## Co6GeSi (P4/mmm)
PET-OMat-S (machine-learned potential) results
formation energy from the elements: -0.2 eV per atom

## B4N3P (P-6m2, #187)
LDA results
remark: doubtful: it includes the strain energy of another functional's geometry
formation energy from the elements: -0.4 eV per atom

## Hf6V8Fe8Si7 (Fm-3m, #225)
PBE results
formation energy from the elements: -0.4 eV per atom

## YSc3Al2N6 (Cm, #8)
LDA results
remark: doubtful: it includes the strain energy of another functional's geometry
formation energy from the elements: -1.8 eV per atom

## HfSn2SiO8 (Cmmm, #65)
PBEsol results
formation energy from the elements: -2.4 eV per atom

## Mg4SnGeSi2N8 (P1, #1)
PET-OMAD-S (machine-learned potential) results
formation energy from the elements: -0.9 eV per atom

## Pt4PbBi2Sb (Pmm2, #25)
PBE results
formation energy from the elements: -0.3 eV per atom

## YScInN3 (Imm2)
PBE results
formation energy from the elements: -1.0 eV per atom

## YSc2In2N5 (Cmcm, #63)
SevenNet-l3i5 (machine-learned potential) results
formation energy from the elements: -1.0 eV per atom

## B2 CaHg
PBEsol results
formation energy from the elements: -0.6 eV per atom
experimental value: formation enthalpy = -114 kJ/mol (298 K, Knudsen effusion mass spectrometry)

## SnHf2CGe2 (P3m1, #156)
r2SCAN+rVV10 results
remark: doubtful: it includes the strain energy of another functional's geometry
formation energy from the elements: 0.2 eV per atom

## RuPtGeSi (P21, #4)
BLYP results
formation energy from the elements: -0.1 eV per atom

## Al7N4P3 (R3m, #160)
PET-MAD-S 1.6 (machine-learned potential) results
formation energy from the elements: -0.9 eV per atom

## AuCu3Sn4 (Pmma, #51)
PBEsol results
formation energy from the elements: -0.1 eV per atom

## Fe5Co2MnNi2 (P4/mmm, #123)
PBEsol results
formation energy from the elements: 0.1 eV per atom

## TaNb3CB3 (R3m)
PBEsol results
remark: doubtful: it includes the strain energy of another functional's geometry
formation energy from the elements: -0.7 eV per atom

## Cd2ScAl3O8 (R-3m)
PBE results
remark: doubtful: it includes the strain energy of another functional's geometry
formation energy from the elements: -2.5 eV per atom

## BaPbHf2O6 (Amm2, #38)
vdW-DF-cx results
formation energy from the elements: -3.3 eV per atom

## SiSn (Cm, #8)
AM05 results
formation energy from the elements: 0.1 eV per atom

## MgLi2SiS4 (Pmn21)
PET-OMat-S (machine-learned potential) results
formation energy from the elements: -1.2 eV per atom

## NbTa3Si4 (Pmmm, #47)
PET-OMat-S (machine-learned potential) results
formation energy from the elements: -0.2 eV per atom

## WHf3S4Te4 (P3m1)
PBE results
remark: doubtful: it includes the strain energy of another functional's geometry
formation energy from the elements: -0.8 eV per atom

## TiSb (P63/mmc, #194)
PBEsol results
remark: doubtful: it includes the strain energy of another functional's geometry
formation energy from the elements: -0.5 eV per atom

## TaW2Mo (F-43m, #216)
PBEsol results
formation energy from the elements: -0.1 eV per atom